| Formula | Space group | System | Method | VBM depth below vacuum [eV] |
|---|---|---|---|---|
| (110)-oriented Cs₄KAu₅ surface | P4/mmm | 5.9 Å film | TASK | 3.3 |